Within PBEsol on HSE06 geometries, a complex of a Si-on-Hf substitution and a Ta-on-Hf substitution in ferroelectric orthorhombic HfO2 (charge -2, spin 1/2, about C1 symmetry, nucleus: Ta with 7 O at 1.99 to 2.34 Å, part of the defect and with the most spin) (remark: transition-metal guests' couplings missed their lab check; much of the isotropic part may be the PAW potential's error; the PAW potential made test molecules' isotropic parts too large; the electron may be partly the host's own; the orbital term is left out, and may be large; the isotropic part lacks core polarization) is found to have a ¹⁸¹Ta isotropic hyperfine constant a of -277 MHz.